Simulation summary

- GeBiSbTe4, sheet: PET-OMAD-S (machine-learned potential) (remark: doubtful: it includes the strain energy of another functional's geometry) ΔE_f -0.11 eV/atom